formula & case & functional & remark & result \\
\hline
4H-SiC & Cu$_{\mathrm{Si}}$ defect, hexagonal Si site, spin moment 2 μB in charge state -1 and 1 μB in charge state -2 & r²SCAN & such values missed their lab check & reorganization energy in charge state -1, from the optimized geometry of charge state -2 0.25 eV; Huang–Rhys factor on the q = -1 potential energy surface, starting from the q = -2 structure 3.8; effective phonon energy ħΩ in charge state -1, along the -1/-2 configuration coordinate 51 meV; reorganization energy in charge state -2, from the optimized geometry of charge state -1 0.25 eV; Huang–Rhys factor on the q = -2 potential energy surface, starting from the q = -1 structure 3.8; effective phonon energy ħΩ in charge state -2, along the -1/-2 configuration coordinate 52 meV \\
beta-Si$_3$N$_4$ & Os$_{\mathrm{Si}}$ defect, overall spin moment 1 μB when the defect charge is -3, 2 μB when it is -4 & HSE & one charge is never the lowest (negative U); the spin is unsure; an unsure charge correction; such values missed their lab check & reorganization energy in charge state -3, from the optimized geometry of charge state -4 0.96 eV; Huang–Rhys factor on the q = -3 potential energy surface, starting from the q = -4 structure 19; effective phonon energy ħΩ in charge state -3, along the -3/-4 configuration coordinate 44 meV; reorganization energy in charge state -4, from the optimized geometry of charge state -3 1.03 eV; Huang–Rhys factor on the q = -4 potential energy surface, starting from the q = -3 structure 19; effective phonon energy ħΩ in charge state -4, along the -3/-4 configuration coordinate 48 meV \\